Simulation summary

Formula; Symmetry; Theory; Remark; Mixing energy relative to GeSc2Se2Te2 and GeBi2Se2Te2 in the Pmm2 structure [meV per atom]
Ge2ScBi3Se4Te4; Pmm2, orthorhombic; PBE; doubtful: the cell and its end members may not have kept one structure; 40.10